compound & symmetry & system & functional & remark & result \\
\hline
Y$_{9}$In$_{3}$O$_{2}$ & P$\bar{3}$m1 & neutral vacant oxygen site, 28-atom host supercell & r2SCAN & - & near-Fermi-level density of states (DOS, window half-width ≈ 0.4 eV) 0.873 states/eV per atom \\
Y$_{2}$PTe & R$\bar{3}$m & neutral vacant tellurium site, 28-atom host supercell & HSE06 & - & near-Fermi-level density of states (DOS, window half-width ≈ 0.4 eV) 0.337 states/eV per atom \\
Ti$_{2}$Mo$_{5}$ & R$\bar{3}$m & - & HSE06 & - & near-Fermi-level density of states (DOS, window half-width ≈ 0.4 eV) 0.673 states/eV per atom \\
ZrCu4Al & F-43m & Cd substituting for Al, 12.5% Cd & r2SCAN+SOC & - & near-Fermi-level density of states (DOS, window half-width ≈ 0.4 eV) 0.493 states/eV per atom \\
Ba$_{2}$InGa$_{7}$ & P$\bar{4}$m2 & neutral vacant gallium site (site 4 of 5), 30-atom host supercell & BEEF-vdW & - & near-Fermi-level density of states (DOS, window half-width ≈ 0.4 eV) 0.334 states/eV per atom \\
Ti5Si3 & P63/mcm & W substituting for Ti (8-fold site), 1 in 20 & r2SCAN & - & near-Fermi-level density of states (DOS, window half-width ≈ 0.4 eV) 0.648 states/eV per atom \\
Cu$_{3}$ZnF$_{8}$ & Cm & - & LDA+U & - & near-Fermi-level density of states (DOS, window half-width ≈ 0.4 eV) 0.001 states/eV per atom; maximum local spin moment 0.838 Bohr magnetons \\
Mg$_{3}$Gd & Fm$\bar{3}$m & calcium-on-gadolinium substitution, 1 of 8 replaced & r2SCAN & not the ground state; doubtful & near-Fermi-level density of states (DOS, window half-width ≈ 0.4 eV) 0.440 states/eV per atom \\